Computed values

Task: estimate the r2SCAN+rVV10 result for a substrate-free Hf0.5Zr0.5O2 film 6 cation layers thick, cut parallel to the (112) plane of the tetragonal P42/nmc crystal (orientation given in the axes of a 3.6 × 3.6 × 5.2 Å cell, Hf planes alternating with Zr planes, both faces clean) (remark: not checked against measurements; the film left that phase as it relaxed, and what it became depends on the search; the k-mesh can miss a band edge).
Answer: mean ionization potential (IP) of the top and bottom surfaces 5.88 eV, electron affinity averaged over both surfaces 1.83 eV and calculated E_gap (counting any surface states) 4.05 eV